DFT results

kieserite-type CoSeO4·H2O | r2SCAN+U | enthalpy of formation -1.1 eV atom⁻¹
Cu3I4Na [P-43m, No. 215] | r2SCAN+rVV10 | enthalpy of formation -0.4 eV atom⁻¹